Simulation summary

Calculations on WP4 (space group C2/c) with DFT-PBEsol (remark: without LO-TO splitting) yield a highest-frequency Γ mode without LO–TO splitting of 537 cm⁻¹.
Calculations on the (010) surface of Ba2IrPdIn4 (space group Amm2) (11.3 Å film) with DFT (LDA) yield a density of states N(E) averaged over approximately EF ± 0.2 eV of 0.605 states/eV per atom.
Calculations on BaCdOPo (space group P63mc) with DFT-PBEsol (remark: doubtful) yield a static relative permittivity of 15.3.
Calculations on As substituting for Se (site 2 of 7) in GeGa4Se7 (space group Pc) (1 in 28) with HSE06+SOC yield a calculated width of the largest electronic gap close to EF of 1.401 eV, a calculated highest occupied to lowest unoccupied eigenvalue gap of 0.935 eV, a net spin magnetisation per cell of 0.984 μ_B, a maximum site-projected spin moment of 0.334 μ_B and a maximum absolute local orbital moment of 0.002 μ_B.
Calculations on Ca2Ta25C27 (space group R-3m) (far pair) with hybrid DFT (HSE06) (remark: doubtful: it includes the strain energy of another functional's geometry) yield a pair binding energy (negative = bound) of -0.031 eV.
With DFT-PBEsol, we obtain for barium lead sulfide (BaPb4S5) (space group Immm) an enthalpy of formation of -0.87 eV/atom.
With GW (G0W0 from r²SCAN), we obtain for a neutral W monovacancy (V_W) in CaWO4 (calcium tungstate) (space group C2/c) (calculated in a cell of 24 atoms) (remark: doubtful) a calculated width of the largest electronic gap close to EF of 3.369 eV.
With optB88-vdW, we obtain for As substituting for S (site 6 of 8) in Hf5S8Se2 (space group P3m1) (1 in 24) a calculated highest occupied to lowest unoccupied eigenvalue gap of 0.000 eV.
Calculations on the (101) surface plane of V-Cr compound V8Cr (space group I4/mmm) (thickness t = 8.4 Å) with DFT-PBEsol yield a work function φ of 3.90 eV.
Calculations on the (101) surface plane of lanthanum titanium nitride (La3Ti2N6) (space group I4/mmm) (thickness t = 11.6 Å) with DFT (r2SCAN) yield an average nearest-neighbor distance of 2.099 Å, a film thickness measured between the outermost atomic centers of 11.08 Å and a minimum nearest-neighbour distance of 1.880 Å.
Calculations on a neutral Cu monovacancy (V_Cu) in copper cobalt nickel sulfide (CuCoNiS4) (space group Imma) (28-atom supercell, referenced to the pure elements) with TM (remark: doubtful: it includes the strain energy of another functional's geometry) yield a defect formation enthalpy ΔHf of 0.85 eV.
Calculations on a neutral Sc monovacancy (V_Sc) (15-fold site) in Sc-Pd-Zn compound Sc3Pd2Zn7 (space group C2/m) (calculated in a cell of 36 atoms) with HSEsol yield a density of states N(E) averaged over approximately EF ± 0.4 eV of 0.481 states/eV per atom.
With DFT (LDA), we obtain for Ti replacing Ga (Ti_Ga) in 2H-copper gallium oxide (sublattice concentration 1/8) (remark: doubtful) a net spin magnetisation per cell of 0.000 μ_B and a maximum site-projected spin moment of 0.000 μ_B.
Calculations on a neutral O vacancy (site 5 of 5) in Sc2HfSiO7 (space group Cm) (44-atom cell) with DFT-PBEsol yield a calculated width of the largest electronic gap close to EF of 2.790 eV and a calculated highest occupied to lowest unoccupied eigenvalue gap of 1.491 eV.
With mBEEF, we obtain for the (110) surface plane of Fe-Pt-Zn compound FePt2Zn (space group P4/mmm) (thickness t = 9.8 Å) a magnetization M of 0.92 μ_B/atom.
With BEEF-vdW, we obtain for a (11-20) film of PtFeO2 (about 8 Å thick (on the ordered crystal's own axes), with Cr for the outermost Fe) a magnetization M of 0.36 μ_B/atom.
With DFT (r2SCAN), we obtain for the Y-Ag-Zn compound Y3AgZn2 (space group P4/mmm) a cell parameter a of 3.581 Å, a c-axis lattice parameter of 10.76 Å, a mass density of 6.081 g/cm³, an average nearest-neighbor distance of 3.092 Å and a minimum nearest-neighbour distance of 3.072 Å.
Calculations on the (010) surface of Fe2P2O7 (space group P21/c) (4.9 Å film) with DFT (r2SCAN) yield a magnetization M of 0.73 μ_B/atom.
With DFT (r2SCAN), we obtain for Pb replacing Ga (Pb_Ga) (site 2 of 2) in ordered In0.5Ga0.5P0.5As0.5 (space group Cm) (doped with 12.5% lead) a cell parameter a of 13.64 Å, a b-axis lattice constant of 4.139 Å, a c-axis lattice parameter of 7.164 Å, an average nearest-neighbor distance at the 4-coordinate dopant site of 2.765 Å and a volumetric strain based on volume per atom of 2.581 %.
Experimentally, GaAs (phase not stated) has a band gap of 1.4 eV (cesiated surface). With hybrid DFT (HSE06), we obtain for wurtzite gallium arsenide a calculated width of the largest electronic gap close to EF of 1.452 eV and a calculated highest occupied to lowest unoccupied eigenvalue gap of 1.452 eV.
With DFT-PBEsol, we obtain for the (100) surface plane of Ba-Mn-Bi compound BaMn2Bi2 (space group I4/mmm) (thickness t = 6.8 Å) (remark: not the ground state) an average nearest-neighbor distance of 2.782 Å, a film thickness measured between the outermost atomic centers of 4.790 Å and a minimum nearest-neighbour distance of 2.619 Å.
With DFT (r2SCAN), we obtain for the (110) surface plane of Mo-Pt compound Mo5Pt4 (space group I4/mmm) (thickness t = 17.7 Å) a work function φ of 4.51 eV.
With DFT (r2SCAN), we obtain for a neutral N vacancy (site 6 of 6) in Cr3NbTi2N6 (space group P3m1) (48-atom cell) a mean radial displacement of the defect's first coordination shell (positive outward) of 0.022 Å and a largest host-atom relaxation distance of 0.057 Å.
With rVV10, we obtain for Nb3V2W3 (space group Cmmm) a density of states N(E) averaged over approximately EF ± 0.4 eV of 1.120 states/eV per atom and a mixing enthalpy with respect to Cmmm V5W3 and Cmmm Nb5W3 of 25.90 meV per atom.